Simulation summary

Gd3CuO6 (110) surface in P-1 by r²SCAN => E_vac − E_VBM 5.9 eV
GdIn11Ge6Te35Se in P1 by r2SCAN+rVV10 => density 5.26 g/cm3, energy relative to the most stable decomposition products 138 meV atom⁻¹, atomisation energy per atom 2.95 eV atom⁻¹